{"compound": "Zn3Fe2O6", "space_group": "R3m", "method": "r²SCAN+U", "E_f [eV/atom]": -1.7}